DFT results

Compound; Functional; Remark; Result
TaAs(103) covered by Na(110), coincidence cell 2; r²SCAN+rVV10; -; "work of separation per unit area 1.15 J m⁻²; shortest nearest-neighbor distance across the interface 2.88 Å; contact potential -1.94 eV"
TiO2(100) [P42/mnm] covered by SrMg2Bi2(10-11); r²SCAN+rVV10 with HSE06 band edges; -; "ΔEv (film relative to the substrate) 3.67 eV; ΔEc (film relative to the substrate) 0.862 eV"
KYS2(10-14) covered by InS(010); r²SCAN+rVV10 with HSE06 band edges; -; "ΔEv (film relative to the substrate) 0.855 eV; ΔEc (film relative to the substrate) -0.509 eV"
P4/nmm HfSiS(001) on Fm-3m Au(110), fit 4; r²SCAN+rVV10; -; "work of separation per unit area 0.919 J m⁻²; shortest nearest-neighbor distance across the interface 2.44 Å; contact potential -0.362 eV"
MgF2(100) covered by TiC(100); r²SCAN+rVV10; this method failed a lab check: work of separation; work of separation per unit area 0.870 J m⁻²
B2 YRh; r²SCAN; -; computed energy band gap 0.00 eV
C2/m NbTe2(20-1) on F-43m ZnS(100); r²SCAN+rVV10 with HSE06 band edges; this method failed a lab check: a barrier's change between two metals on one substrate; "Schottky barrier to the conduction band 2.55 eV; Schottky barrier to the valence band 0.851 eV"
CuInS2(101) covered by rhombohedral MoS2(0001); r²SCAN+rVV10 with HSE06 band edges; -; "ΔEv (film relative to the substrate) 0.0180 eV; ΔEc (film relative to the substrate) 0.240 eV"